Within DD-r2SCAN, the vacancy-H pair (V_In–H_i) in InGaZnO4 (No. 10) (cations ordered, In site, first shell of 6 O with mean distance 2.19 Å, m_tot = 2 μB at q = +2 and 1 μB at q = +1) (remark: the same atoms are lower as another defect; one vibration describes it poorly; other motions may carry the capture; from an extrapolated curve; such barriers missed their lab check, and real ones can be far lower) is found to have a Marcus capture barrier (electron capture at charge +2) of 0.10 eV. Within DFT-HSE06, the Zr-vacancy pair (ZrGa–VGa) in monoclinic Ga2O3 (Ga sites with 4 O at avg. 1.84 Å and 6 O at avg. 2.00 Å, spin moment 1 μB for charge -1 and 0 μB for charge -2, metastable state at charges -1 and -2) (remark: one charge is never the lowest (negative U); the host also self-traps holes; such barriers missed their lab check, and real ones can be far lower) is found to have a Marcus capture barrier (hole capture at charge -2) of 0.14 eV. A Re substitutional on In (ReIn) in bixbyite In2O3 (No. 206) (In site type: 6 × O at mean 2.19 Å, spin polarization 1 μB at q = +3 and 2 μB at q = +2) was studied in HISS (remark: the host also self-traps holes; such barriers missed their lab check, and real ones can be far lower), where its Marcus capture barrier (hole capture at charge +2) equals 0.11 eV. Au on Si's site next to interstitial O in diamond cubic Si (Fd-3m) (net spin 0 μB at charge +1 and 1 μB at charge 0) was studied in DFT-r2SCAN (remark: such barriers missed their lab check, and real ones can be far lower), where its Marcus capture barrier (electron capture at charge +1) equals 1.20 eV, its classical capture barrier from the configuration-coordinate curves (hole capture at charge 0) equals 0.03 eV and its Marcus capture barrier (hole capture at charge 0) equals 0.02 eV. Within HISS, the Al-Zr pair (AlSi–ZrSi) in α-quartz SiO2 (overall spin moment 2 μB when the defect charge is +1, 1 μB when it is 0, metastable arrangement when it is +1) (remark: the same atoms are lower as another defect; a real capture probably passes through an excited state; from an extrapolated curve; such barriers missed their lab check, and real ones can be far lower) is found to have a Marcus capture barrier (hole capture at charge 0) of 0.12 eV. The B-Mg pair (BC–MgSi) in 4H-SiC (Si_h–C_k site pair, total magnetization 1 μ_B (q = 0) and 0 μ_B (q = -1)) was studied in HISS (remark: one charge is never the lowest (negative U); such barriers missed their lab check, and real ones can be far lower), where its Marcus capture barrier (hole capture at charge -1) equals 0.10 eV. Within DFT-HSE06, the Sr-vacancy pair (SrHf–VO) in baddeleyite-type HfO2 (O site type: 3 × Hf at mean 2.08 Å, spin polarization 0 μB at q = +2 and 1 μB at q = +1, metastable minimum used for q = +1) (remark: one charge is never the lowest (negative U); the carrier changes its orbital on the way; such barriers missed their lab check, and real ones can be far lower) is found to have a Marcus capture barrier (electron capture at charge +2) of 0.07 eV. Sb on La's site in hexagonal La2O3 (P-3m1) (net spin 0 μB at charge +2 and 1 μB at charge +1, in a metastable form at charge +2) was studied in DD-r2SCAN (remark: one charge is never the lowest (negative U); such barriers missed their lab check, and real ones can be far lower), where its Marcus capture barrier (electron capture at charge +2) equals 0.75 eV. Within DFT-r2SCAN, W on Hf's site next to interstitial H in HfZrO4 (Pc) (net spin 1 μB at charge +2 and 2 μB at charge +1, in a metastable form at charge +2) (remark: the pair isn't bound at some charges; the host also self-traps holes; such barriers missed their lab check, and real ones can be far lower) is found to have a Marcus capture barrier (hole capture at charge +1) of 0.78 eV. Within DD-r2SCAN, a N substitutional on O (NO) in anatase TiO2 (No. 141) (net magnetization 0 μB (q = +5), 1 μB (q = +4)) (remark: it has rearranged away from the named sites; one charge is never the lowest (negative U); such barriers missed their lab check, and real ones can be far lower) is found to have a Marcus capture barrier (electron capture at charge +5) of 0.01 eV.